Relaxed structures from a DFT study of the aqueous cleavage of the Si-O bond of Si(NH2)3-OSiH3 (a cluster model of silicon oxynitride) by H3PO4 with H3O⁺; 3 further explicit waters, its parts already together

They can include metastable forms and fragments. Learned potentials proposed many of the starting structures.

The reactants' complex (21 H, 3 N, 9 O, 1 P and 2 Si atoms, charge +1, singlet), relaxed in B3LYP-D4 in a continuum of water:
36
pbc="F F F"
N -1.46 0.871 2.215
Si -1.75 1.155 0.547
N -2.099 -0.539 -0.055
N -0.386 1.726 -0.272
O -3.06 1.984 0.129
Si -4.458 2.839 0.354
O 0.586 -0.887 2.814
P 1.444 -1.205 1.54
O 2.558 -2.15 1.812
O 0.394 -1.768 0.508
O 1.915 0.207 1.038
O 3.268 0.251 -1.125
O 1.227 -2.418 -1.785
O 3.793 -2.457 -0.728
O 0.84 0.227 -2.491
H -2.224 0.437 2.74
H -1.136 1.686 2.743
H -2.898 -0.985 0.418
H -1.267 -1.145 0.107
H 0.527 1.587 0.167
H -0.444 2.634 -0.732
H -4.768 2.894 1.802
H -5.544 2.151 -0.379
H -4.261 4.204 -0.181
H 0.748 -2.072 -0.426
H -2.304 -0.563 -1.063
H 0.292 0.701 -1.822
H 3.526 -2.493 0.217
H 4.571 -3.028 -0.82
H 2.522 0.273 -1.767
H 1.12 -1.536 -2.21
H 3.602 -0.674 -1.145
H 2.191 -2.517 -1.614
H -0.175 -0.244 2.631
H 2.49 0.23 0.178
H 0.621 0.626 -3.346

The products' complex (21 H, 3 N, 9 O, 1 P and 2 Si atoms, charge +1, singlet), relaxed in B3LYP-D4 in a continuum of water:
36
pbc="F F F"
N -0.882 1.832 1.426
Si -1.276 0.259 0.348
N -2.529 1.283 -0.549
N -1.666 -1.254 -0.741
O 2.175 -1.547 1.418
Si 1.749 -1.362 3.005
O 1.622 0.832 -2.278
P 1.504 1.159 -0.732
O 0.224 0.29 -0.297
O 1.182 2.618 -0.587
O 2.672 0.613 0.04
O 0.685 -2.862 -0.437
O -1.751 -0.617 1.648
O 1.617 -1.744 -2.761
O -1.156 3.379 -1.722
H -0.388 2.548 0.872
H -1.695 2.282 1.863
H -2.06 2.098 -1.048
H -3.07 0.782 -1.263
H -1.627 -1.051 -1.747
H -2.578 -1.683 -0.554
H 0.988 -0.101 3.2
H 2.948 -1.328 3.881
H 0.907 -2.523 3.372
H 1.67 -0.158 -2.483
H -0.936 -1.978 -0.577
H 1.316 -2.203 -1.936
H 2.408 -0.719 0.892
H 1.23 -2.464 0.288
H 0.748 -3.822 -0.325
H 2.494 -2.109 -2.952
H -1.109 3.317 -2.688
H -3.224 1.702 0.085
H -0.242 1.597 2.194
H -1.713 -0.248 2.543
H -0.239 3.182 -1.399

An intermediate (21 H, 3 N, 9 O, 1 P and 2 Si atoms, charge +1, singlet), relaxed in B3LYP-D4 in a continuum of water:
36
pbc="F F F"
N -0.952 -1.665 -1.328
Si -0.426 -0.643 0.254
N -1.71 0.702 -0.318
N 0.897 -2.004 0.691
O -1.66 -1.481 1.098
Si -2.183 -1.43 2.647
O 1.841 1.157 -2.788
P 1.626 1.279 -1.233
O 0.82 0.034 -0.824
O 0.695 2.549 -1.087
O 2.929 1.427 -0.525
O -0.28 -0.044 -3.827
O 0.021 0.35 1.59
O 2.773 0.05 1.839
O -0.005 3.043 1.365
H -1.95 -1.896 -1.304
H -0.468 -2.563 -1.421
H -1.309 1.41 -0.943
H -2.066 1.212 0.496
H 1.345 -2.428 -0.127
H 0.505 -2.771 1.245
H -2.712 -0.09 3.014
H -3.285 -2.417 2.778
H -1.113 -1.798 3.611
H 1.059 0.738 -3.262
H 0.486 2.836 -0.133
H 3.264 0.456 2.568
H 1.664 -1.592 1.24
H -0.99 0.574 -4.067
H -0.106 -0.551 -4.636
H 0.974 0.312 1.824
H 0.687 3.412 1.935
H -2.533 0.317 -0.79
H -0.767 -1.151 -2.205
H -0.045 2.074 1.586
H 2.971 0.592 1.036

An intermediate (21 H, 3 N, 9 O, 1 P and 2 Si atoms, charge +1, singlet), relaxed in B3LYP-D4 in a continuum of water:
36
pbc="F F F"
N -0.477 -1.028 -2.139
Si 0.11 0.401 -1.389
N 1.913 0.01 -2.047
N -1.643 0.774 -0.651
O 0.176 1.887 -2.073
Si 0.545 3.486 -2.081
O 0.308 1.726 2.157
P 1.435 1.072 1.279
O 2.349 2.103 0.744
O 2.176 -0.009 2.136
O 0.694 0.237 0.175
O -2.332 -1.427 1.17
O -1.406 0.113 3.192
O -0.324 -2.905 0.035
O 1.08 -2.319 2.318
H -1.476 -1.148 -2.299
H -0.298 -2.342 -0.779
H 1.984 0.051 -3.07
H 2.593 0.686 -1.684
H -2.347 0.955 -1.374
H -1.621 1.609 -0.058
H 0.053 4.126 -0.838
H -0.12 4.098 -3.255
H 2.011 3.671 -2.191
H -0.367 1.075 2.571
H -2 0.006 -0.055
H 0.601 -2.538 1.48
H -0.409 -3.822 -0.268
H -1.698 -2.097 0.817
H -3.184 -1.878 1.259
H -0.985 -0.453 3.858
H 1.716 -0.924 2.218
H 2.251 -0.916 -1.762
H 0.046 -1.466 -2.896
H -1.748 -0.506 2.495
H 0.396 -2.309 3.005

An intermediate (21 H, 3 N, 9 O, 1 P and 2 Si atoms, charge +1, singlet), relaxed in B3LYP-D4 in a continuum of water:
36
pbc="F F F"
N -0.888 -1.756 -0.236
Si -0.744 -0.011 0.601
N -2.304 0.554 -0.38
N 0.846 -0.578 1.532
O -0.646 1.646 1.381
Si -1.459 2.085 2.803
O 1.326 0.269 -2.921
P 1.605 0.631 -1.395
O 0.18 0.589 -0.72
O 2.114 2.049 -1.37
O 2.487 -0.415 -0.749
O 2.152 -3.028 -1.315
O -1.777 -0.49 1.882
O 0.652 3.407 0.294
O 0.239 -2.151 -2.998
H -1.827 -2.147 -0.108
H -0.693 -1.757 -1.249
H -2.307 1.571 -0.512
H -2.355 0.155 -1.324
H 0.749 -1.464 2.039
H 1.146 0.114 2.224
H -0.993 1.279 3.947
H -2.921 2.012 2.618
H -1.053 3.498 2.994
H 0.914 -0.637 -3.046
H 1.635 -0.686 0.863
H 1.273 2.949 -0.365
H -0.04 2.447 0.882
H 2.34 -2.078 -1.091
H 2.982 -3.377 -1.673
H 1.22 3.854 0.942
H 0.947 -2.651 -2.515
H -3.179 0.313 0.095
H -0.249 -2.454 0.16
H -1.449 -1.117 2.54
H 0.077 -2.624 -3.828

An intermediate (21 H, 3 N, 9 O, 1 P and 2 Si atoms, charge +1, singlet), relaxed in B3LYP-D4 in a continuum of water:
36
pbc="F F F"
N 0.044 -1.092 1.903
Si 0.289 0.373 0.68
N 1.826 0.856 1.575
N 0.613 1.819 -0.551
O -1.101 1.052 1.137
Si -2.528 1.506 1.814
O 1.102 -1.025 -2.942
P -0.025 -1.18 -1.969
O 0.506 -0.729 -0.515
O -0.651 -2.534 -1.802
O -1.126 -0.077 -2.311
O -3.338 -0.419 -0.923
O 2.83 0.901 -2.246
O 3.991 0.125 0.067
O -2.1 -2.434 0.483
H -0.143 -0.813 2.873
H 0.836 -1.744 1.928
H 1.925 1.873 1.692
H 2.689 0.543 1.027
H 0.635 2.745 -0.112
H -2.005 -0.201 -1.831
H -2.228 2.343 2.999
H -3.301 2.293 0.829
H -3.292 0.309 2.232
H 1.479 1.708 -1.11
H -0.154 1.844 -1.233
H 3.661 0.358 -0.839
H 4.141 -0.832 0.049
H -2.543 -3.257 0.738
H -4.081 -0.759 -1.445
H 3.301 1.27 -3.007
H 2.236 0.183 -2.599
H 1.923 0.455 2.516
H -0.772 -1.648 1.578
H -3.058 -1.171 -0.347
H -1.581 -2.639 -0.34
